First-principles data

PBEsol on r2SCAN geometries predicts that Ru interstitial in a-TeO2 (Fermi level at mid-gap) (remark: not checked against measurements; a learned potential made the glass) has a most stable charge state of 1 e.
HSE06 on r2SCAN geometries gives 90° Shockley partial dislocation with an Ge interstitial in Si (space group Fd-3m) (Burgers vector 1/6⟨112⟩, line along ⟨110⟩, glide plane (111), core structure: glide set, with the double-period reconstruction, one defect per 15.4 Å of line) (remark: not checked against measurements) a most stable charge state (at the core, Fermi level at mid-gap) of 0.00 e, a most stable charge state (in the bulk, Fermi level at mid-gap) of 2 e, a transition level above the bulk valence band (+1/0, at the core) of 0.54 eV, a transition level above the bulk valence band (0/-1, at the core) of 0.79 eV and a transition level above the bulk valence band (+2/0, in the bulk) of 0.63 eV.
r²SCAN gives an additional Y atom in F-doped silica glass (SiOF) with 7% F (Fermi level at mid-gap) (remark: not checked against measurements; the glass is a bond-switching model) a most stable charge state of 1 e.
r²SCAN gives Ti interstitial in a-SiO2 (Fermi level at mid-gap) (remark: not checked against measurements; a learned potential made the glass) a most stable charge state of 1 e.